Simulation summary

the gas-phase reaction YHCl2 → YCl2 + H was studied in PBE0-D3(BJ) (remark: not checked against measurements), where its BDE at 298 K equals 281.6 kJ/mol and its reaction entropy change at 298 K, 1 bar equals 102 J/(mol K). Within CCSD(T)//PBE0-D3(BJ), the gas-phase reaction Se(nPr)Cl → SeCl + nPr is found to have a BDE at 298 K of 261.9 kJ/mol. Within PBE0-D3(BJ), the gas-phase reaction GaH2(hmds) → GaH2 + hmds (hmds: bis(trimethylsilyl)amido) (remark: not checked against measurements) is found to have a BDE at 298 K of 388.5 kJ/mol and a reaction entropy change at 298 K, 1 bar of 183 J/(mol K). Within CCSD(T)//PBE0-D3(BJ), the gas-phase reaction TeMe(OMe) → TeMe + OMe (remark: not checked against measurements; spin-orbit coupling is treated only roughly) is found to have a BDE at 298 K of 213.2 kJ/mol.